DFT results

According to HSE06, RuTi2O6 [P312] has a largest single-site spin moment (m_max) of 1.444 Bohr magnetons.

At the PET-MAD-S 1.6 (machine-learned potential) level, Mg2Au2Ga [P4/mbm] shows a cell volume per atom of 19 Å³/atom.

At the r2SCAN level, MgNi2Al [P4/mmm] shows an a-axis lattice constant of 2.864 angstrom, a lattice parameter c of 6.211 angstrom, a ρ_calc of 5.498 g/cc and an average nearest-neighbor distance ⟨d_NN⟩ of 2.504 angstrom.

According to LDA, FeIr3 [P63/mmc] (on the lattice of WIr3) has a near-Fermi-level density of states (DOS, window half-width ≈ 0.2 eV) of 1.381 states/eV per atom, a spin polarization near the Fermi level of 45.04 % and a largest single-site spin moment (m_max) of 2.378 Bohr magnetons.

Measurements on SnSe2 (P-3m1) find a band gap of 1.0 eV (n-type). According to r2SCAN+D3(BJ), CdI2-type SnSe2 has a theoretical band gap of 0.9 eV.

According to MACE-MPA-0 (machine-learned potential), VCoGe [Pnma] has a formation energy per atom of -0.3 eV/atom.

According to optPBE-vdW, La2SnBr2 [R-3m] has an elastic tensor component C13 of 11.67 GPa, an elastic tensor component C33 of 22.16 GPa, an elastic tensor component C44 of 7.95 GPa and a Poisson's ratio from the Hill-averaged bulk and shear moduli of 0.272.

According to rVV10, V2Se3 [C2/m] (+1.6% uniaxial strain along [010]) (remark: doubtful: the average over energy may be far from the value at the Fermi level itself, and can even change the other way) has a near-Fermi-level density of states (DOS, window half-width ≈ 0.2 eV) of 0.486 states/eV per atom.

According to r2SCAN, Mn2Ni3 [R-3m] (-2.4% biaxial strain in the (10-10) plane) (remark: doubtful) has a near-Fermi-level density of states (DOS, window half-width ≈ 0.2 eV) of 1.191 states/eV per atom and a largest single-site spin moment (m_max) of 1.694 Bohr magnetons.

According to TM, HfPdAs [P-62m] has a cell volume per atom of 17 Å³/atom.

At the HSE06+D3(BJ) level, C7H5Br2NO2 [P-1] (at 1 GPa) shows a theoretical E_g^dir of 3.813 eV and a directional harmonic mean hole mass ⟨1/m_h*⟩⁻¹ of 2.453 m_0.

According to HSE06+D3, CO2 phase III (remark: doubtful: two programs disagree under rVV10) has an a-axis lattice constant of 5.581 angstrom and a unit-cell parameter b of 4.969 angstrom.